a C dangling bond (backed by three Si) near the interface of SiO2 on the polar faces of 4H-SiC, 0.8 Å into the 4H-SiC from interface 2, the C face, (000-1), of 4H-SiC against SiO2, total charge +1, reaction: among the atoms of C-H + H in a bond of the channel, a step that breaks C-H and Si-H and forms C-H and C-Si; HISS (remark: one path at one site in one model; a more direct path may be much lower; the reactants have a lower arrangement; the same calculation in HSE06 missed its lab check); forward barrier: 0.85 eV